Simulation summary

With DFT-r2SCAN, we obtain for potassium in place of an titanium atom in amorphous Ti42C17N41 (mean across local environments, one per site) (remark: a learned potential made the glass) a Bader effective charge of K, positive for electron loss of 0.68 e, a Bader atomic volume of K of 13.8 Å³, a K magnetic moment of 0.0 Bohr magnetons and a nearest-neighbor distance of K of 2.40 Å.
With r²SCAN+rVV10, we obtain for FE PbTiO3 (tetragonal, P4mm, (001) orientation) between the Ir-terminated faces of two IrAl(001) electrodes shorted together (17-cation-layer film, PbO termination, CsCl-structured IrAl strained to the film lattice, abrupt monodomain model, polarization pointing from the first layer to the last) (remark: not checked against measurements; the electrode is strained by up to 8.3%) a layer-averaged cation Bader charge (cation layer 7) of 1.43 e, a layer-averaged cation Bader charge (cation layer 8) of 2.29 e, a layer-averaged cation Bader charge (cation layer 9) of 1.43 e, a layer-averaged cation Bader charge (cation layer 10) of 2.29 e, a layer-averaged cation Bader charge (cation layer 11) of 1.43 e and a layer-averaged cation Bader charge (cation layer 12) of 2.29 e.
Calculations on an isolated pair of neutral B and Cl atoms (lowest electronic state found, relative to the separate atoms) with scalar-relativistic MP2 (remark: not checked against measurements) yield a pair potential V(r) at r = 0.07 Å of 10970.7 eV, a pair potential V(r) at r = 0.1 Å of 6509.5 eV, a pair potential V(r) at r = 0.125 Å of 4585.1 eV, a pair potential V(r) at r = 0.15 Å of 3402.5 eV, a pair potential V(r) at r = 0.2 Å of 2076.9 eV and a pair potential V(r) at r = 0.25 Å of 1362.1 eV.
Calculations on a surface Al atom (bonded to 6 Ru and 4 Al, and to I and Ti of the adsorbate; 0.1 Å below the adsorbate-free surface's top heavy atom; one of 2 alike) beside reacted TiI4 (split into I3Ti (on Al and Ru) and I (on Al and Ru)) on bare RuAl(110) (coverage 1.00 per nm²) with r²SCAN ΔSCF on r²SCAN+rVV10 geometries (remark: its lab check passed, but had no case like this; its calibration, in a metal, may not carry over; other products may be lower) yield a binding energy of the Al 2p3/2 photoemission line (zero at the Fermi level, calibrated using one measured line) of 72.00 eV.